Calculated properties

DFT-HSE06 predicts that Hf on Si's site near the interface of monoclinic HfO2(001) on amorphous SiO2 (4-coordinated site (all O) in amorphous SiO2, 6.3 Å away from interface 2) (remark: one site in one model; shallow levels aren't counted) has a stable charge across the gap of monoclinic HfO2 of 0.00 e.